C2K2Pt in No. 164, (11-20) slab, film 7.6 angstroms in thickness | MACE-MPA-0 (machine-learned potential) | surface energy 0.35 J/m^2
CTaTi in No. 156, (11-20) slab, film 7.6 angstroms in thickness | r2SCAN | surface energy 3.18 J/m^2
ordered Sc0.5Al0.5N in No. 123, (110) slab, film 6.5 angstroms in thickness | PBE | surface energy 1.00 J/m^2
AlSiY in No. 63, (110) slab, film 7.5 angstroms in thickness | PBE | surface energy 1.41 J/m^2